MeSO3H adsorbed on TiN(111), with a full layer of O in the places of the next N, molecularly adsorbed at 1.08 per nm² | vdW-DF2 (remark: an idealized termination; at best metastable, as a reacted form is lower in r2SCAN+rVV10; a bond of the surface opens) | minimum O-Ti distance between adsorbate O and surface Ti 2.05 Å